Ir4 Zn1 (I4/m)
functional: r²SCAN
modulus of rigidity (G): 155 GPa
Young's modulus: 398 GPa

Ba7LaMnNb15O48 (P1)
functional: r²SCAN
modulus of rigidity (G): 54 GPa
Young's modulus: 137 GPa